First-principles data

## SbNF10 (space group P4/n)
r2SCAN+rVV10 results
magnetization M: 0.00 Bohr magnetons per atom

## rhombohedral BaYb3O4 (space group R-3m)
DFT-r2SCAN results
modulus of elasticity in shear: 71 GPa
Young's modulus E: 174 GPa

## tetragonal CrRhMoO6 (space group P4_2nm)
r2SCAN+U results
formation energy per atom: -1.78 eV per atom

## chalcopyrite CuAlS2, wavelength: 355, thickness: 2000, diameter: 80, bias: 5, gap: HSE06, bands: semilocal
a photodiode's simulation (drift-diffusion, with HSE06's gap and AMSET on r2SCAN's bands) results
photodiode 3 dB bandwidth: 8.63 GHz
QE (λ = 355 nm): 99 %
efficiency-bandwidth product: 8.52 GHz
J_sat: 771.5 A/cm²